Computed values

BeAg2I2Br2 (space group Fmm2, No. 42) was studied in rSCAN (remark: doubtful: it includes the strain energy of another functional's geometry), where its heat of formation equals -0.71 eV per atom.
Within PET-OMat-S (machine-learned potential), Mg3Y3CuSi2 (space group P-62m, No. 189) is found to have a second-order elastic constant C44 of 65.10 GPa, a VRH Poisson's ratio of 0.212, an aggregate compressional wave velocity VP of 5.831 km s⁻¹, a polycrystalline shear wave velocity of 3.525 km s⁻¹ and a θD^el of 418.6 K.
Hf4ZrN4 (space group I4/m, No. 87) was studied in SevenNet-l3i5 (machine-learned potential), where its heat of formation equals -1.61 eV per atom.
Within MACE-MPA-0 (machine-learned potential), AgGaSe2 (space group R-3m, No. 166) (lattice fixed to that of AgInSe2) is found to have a lowest optical phonon frequency at Γ (imaginary shown as negative) of -26.22 cm^-1.